{"compound": "Na2SbAsTe4", "space_group": "P2/m", "method": "r2SCAN+rVV10", "atomic volume [Å³ per atom]": 29.7}
{"compound": "Y3CuAl2", "space_group": "P4/mmm", "method": "r2SCAN", "atomic volume [Å³ per atom]": 22.6}
{"compound": "BaAu6Si2", "space_group": "P4/mmm", "method": "r2SCAN", "atomic volume [Å³ per atom]": 19.7}
{"compound": "Rb2HgPu3O12", "space_group": "P-1", "method": "r2SCAN+U", "atomic volume [Å³ per atom]": 17.5}
{"compound": "TiTaGe", "space_group": "P-62m", "method": "r2SCAN", "atomic volume [Å³ per atom]": 16.3}
{"compound": "Sr6MgAu2", "space_group": "Immm", "method": "r2SCAN", "atomic volume [Å³ per atom]": 38.5}
{"compound": "LaNiPoO6", "space_group": "C2", "method": "r2SCAN+U", "atomic volume [Å³ per atom]": 13.9}
{"compound": "NiCr(PO4)2", "space_group": "P1", "method": "r2SCAN+U", "atomic volume [Å³ per atom]": 11.5}
{"compound": "Rb3Cu2PdF9", "space_group": "P-3m1", "method": "r2SCAN", "atomic volume [Å³ per atom]": 14.2}
{"compound": "Y3Mg3Rh2Ga", "space_group": "P-62m", "method": "r2SCAN", "atomic volume [Å³ per atom]": 21.2}
{"compound": "RbNaThSe3", "space_group": "P21/m", "method": "r2SCAN+rVV10", "atomic volume [Å³ per atom]": 30.5}
{"compound": "Mn3CrSe8", "space_group": "R-3m", "method": "r2SCAN+rVV10", "atomic volume [Å³ per atom]": 21.4}
{"compound": "NaAgMoO4", "space_group": "Pnma", "method": "r2SCAN", "atomic volume [Å³ per atom]": 14.6}
{"compound": "RbTaH2Cl8", "space_group": "P-1", "method": "r2SCAN+rVV10", "atomic volume [Å³ per atom]": 25.9}
{"compound": "Cu3CdCl8", "space_group": "C2/m", "method": "r2SCAN+U+rVV10", "atomic volume [Å³ per atom]": 21.9}
{"compound": "SrYRh2Zn", "space_group": "Imm2", "method": "r2SCAN", "atomic volume [Å³ per atom]": 21.0}